formula, symmetry, case, method, remark, result
Ca2Ir2Si, C2/c, -, "the Boltzmann equation for a metal (on r2SCAN's electron-phonon coupling, with PBEsol's spin-orbit correction)", -, "electron mean free path λ at 300 K (r2SCAN, with any SOC correction) 14.0 nm; intrinsic (phonon-limited) resistivity ρ_e-ph at T = 300 K (r²SCAN plus SOC correction, if any) 33.60 micro-ohm cm; line resistivity at 8 nm linewidth and 300 K (square cross-section, r2SCAN with any spin-orbit coupling correction) 56.3 micro-ohm cm; τ_Drude (300 K, r2SCAN, SOC-corrected where applicable) 29.8 fs; maximum-to-minimum directional resistivity ratio from r2SCAN with any spin-orbit coupling correction 6.48; minimum over directions of the phonon-limited resistivity ρ at 300 K (r2SCAN, with SOC correction if any) 15.74 micro-ohm cm"
La2SnO, P4/nmm, -, DFT-r2SCAN, -, E_f -2.08 eV/atom
Mg2HgZnS4, I-42m, -, r2SCAN+rVV10, -, D_calc 4.12 g cm⁻³; energy above the lowest-energy combination of other phases 46 meV per atom; cohesive energy of the solid 3.40 eV/atom
hexagonal Ti3GeN2 (10-10), No. 194, -, DFT-r2SCAN, -, γ_surf 1.60 J m-2
orthorhombic InMg2AgS4, No. 31, temperature: 300, DFT-r2SCAN, -, "maximum directional lattice thermal conductivity at 300 K from the Boltzmann transport equation with r2SCAN 2.96 W/mK; isotopically pure average lattice thermal conductivity at 300 K (r2SCAN, BTE) 2.49 W/mK; four-phonon (4ph) share of scattering among the phonons responsible for heat transport at 300 K from the Peierls–Boltzmann equation in r2SCAN 21.7 %; r2SCAN BTE mean free path Λ_50 at 50% thermal conductivity accumulation at 300 K 76.9 nm; r2SCAN phonon thermal conductivity in the a direction at 300 K from Boltzmann transport theory 2.96 W/mK; κ_L along b at 300 K (r2SCAN, phonon BTE) 2.07 W/mK"
cubic GaAcO3, No. 221, -, DFT-r2SCAN, -, D_calc 9.33 g cm⁻³; energy above the lowest-energy combination of other phases -43 meV per atom; cohesive energy of the solid 5.94 eV/atom
tetragonal TiZn2O4 (103), -, -, DFT-r2SCAN, -, γ_surf 1.25 J m-2
triclinic Ba3Si2B6O16, No. 2, -, DFT-HSE06, -, calculated E_g 7.45 eV
monoclinic CoCaSrN2, No. 12, -, DFT-r2SCAN, without scattering by spins, "r2SCAN phonon thermal conductivity in the a direction at 300 K from Boltzmann transport theory 4.43 W/mK; κ_L along b at 300 K (r2SCAN, phonon BTE) 4.46 W/mK; phonon thermal conductivity along the c axis at 300 K from r2SCAN Boltzmann transport calculations 4.10 W/mK; isotopically pure average lattice thermal conductivity at 300 K (r2SCAN, BTE) 4.55 W/mK; maximum directional lattice thermal conductivity at 300 K from the Boltzmann transport equation with r2SCAN 5.17 W/mK"
Mn, Im-3m, (111) surface, DFT-r2SCAN, -, γ_surf 1.75 J m-2
CaAsP2, P-1, -, DFT-HSE06, -, E_f -0.67 eV/atom
cubic Ni2GeO4, No. 227, -, r2SCAN+U, -, D_calc 6.03 g cm⁻³; energy above the lowest-energy combination of other phases -49 meV per atom